Computed values

fcc iridium, r2SCAN-relaxed structure by HSE06 => areal ballistic conductance for transport normal to the (001) plane 1.93 ×10¹⁵ S/m², areal ballistic conductance for transport normal to the (110) plane 1.92 ×10¹⁵ S/m², areal ballistic conductance for transport normal to the (111) plane 1.79 ×10¹⁵ S/m²
SrAg2Ge2 in I4/mmm by RPBE (remark: not checked against measurements) => areal ballistic conductance for transport normal to the (001) plane 0.588 ×10¹⁵ S/m², areal ballistic conductance for transport normal to the (100) plane 0.409 ×10¹⁵ S/m², areal ballistic conductance for transport normal to the (110) plane 0.411 ×10¹⁵ S/m², areal ballistic conductance for transport normal to the (101) plane 0.441 ×10¹⁵ S/m², areal ballistic conductance for transport normal to the (111) plane 0.425 ×10¹⁵ S/m², average Sharvin conductance per unit area over all plane orientations 0.474 ×10¹⁵ S/m²